Q: What does HSE06 give for substitutional Tc in silicon-I (charge +1, spin 1, about Td symmetry, nucleus: Tc with 4 Si at 2.41 to 2.42 Å, part of the defect and with the most spin) (remark: not checked against measurements; not fully relaxed)?
A: The quadrupole coupling eQVzz/h of ⁹⁹Tc is 0.00 MHz.

Task: estimate the r2SCAN result for N on O's site in amorphous In-Ga oxide (In:Ga = 1:1) (at an O site originally bonded to Ga at 2.02 Å, In at 2.09 Å, In at 2.17 Å, In at 2.33 Å) (remark: a learned potential made the glass; not checked against measurements, and a related check on crystals missed; a single hole may be bound too weakly; one site in one model).
Answer: E$_c$ − ε(+1/0) 1.18 eV, E$_c$ − ε(0/-1) 1.42 eV, ε(+1/0) − E$_v$ 0.62 eV and ε(0/-1) − E$_v$ 0.38 eV